Computed values

r²SCAN run on WSi2 (I4/mmm), In on W's site, rich limits set by the pure elements or spontaneous vacancies, ignoring other compounds (remark: not checked against measurements; may not be converged with the cell's size) finished: dissolution energy of In from bulk In (W-rich) = 5.53 eV, dissolution energy of In from bulk In (Si-rich) = 4.60 eV